{"formula": "gas-phase reaction GeCl3(OMe) → GeHCl3 + HCHO", "xc": "CCSD(T)//PBE0-D3(BJ)", "remark": "not checked against measurements", "enthalpy change of the reaction at 298 K [kJ/mol]": 121.3}
{"formula": "attack of HF2⁻ in water that cleaves the Si–N bond at the SiF-NH corner of a Si4(NH)6 cage (a model of silicon nitride with the other corners H-capped)", "case": "extra explicit waters: 3, etchant: 1 M, mechanism: associative", "xc": "ωB97M-V/C-PCM//B3LYP-D4", "remark": "this method missed its lab check; ωB97M-V's Si-N barriers are far below those from measured etch rates", "free energy of activation ΔG_act (25 °C, max. rise from reactants or any prior minimum) [kJ/mol]": 50.2, "log10 k (Eyring, per bond, k in s⁻¹, 25 °C, 1 M etchant)": 4.0}
{"formula": "reaction Ru(PhEt)(chd)* + O* → Ru(cyclo[C(CHCH3)CHCHCHCHCH])(chd)* + OH* on Ru(0001)", "case": "PhEt: ethylbenzene, chd: 1,3-cyclohexadiene", "xc": "optB88-vdW//rev-vdW-DF2", "remark": "the same calculation in rev-vdW-DF2 missed its lab check", "reaction barrier referenced to the separately adsorbed reactants [eV]": 1.46}
{"formula": "N on O's site in amorphous Ga2O3", "case": "at an O site originally bonded to Ga at 1.81 Å, Ga at 1.89 Å, Ga at 1.90 Å, Fermi level at the conduction band minimum, against ½N2 and ½O2", "xc": "hybrid DFT (HSE06)", "remark": "a learned potential made the glass; not checked against measurements, and a related check on crystals missed; one site in one model", "ΔEf (charge +1) [eV]": 6.05, "ΔEf (charge -1) [eV]": 3.32}